First-principles data

B on Si's site next to a vacancy of C in 4H-SiC (P63mc) (4H polytype, charge 0, spin 1/2, on the hexagonal site of C and the quasi-cubic site of Si, about Cs symmetry) was studied in r²SCAN on HSE06 geometries, where its total spin population on the B atoms equals 0.00 electrons, its total spin population on the C atoms equals 0.26 electrons and its total spin population on the Si atoms equals 0.74 electrons.

Within r²SCAN on HSE06 geometries, H$_\text{i}$ in hexagonal BN (C_3v-like configuration, net charge 0, electron spin 1/2, measured cell parameters) (remark: this charge is never the stable one) is found to have a total spin population on the B atoms of 0.07 electrons, a total spin population on the H atoms of 0.42 electrons and a total spin population on the N atoms of 0.50 electrons.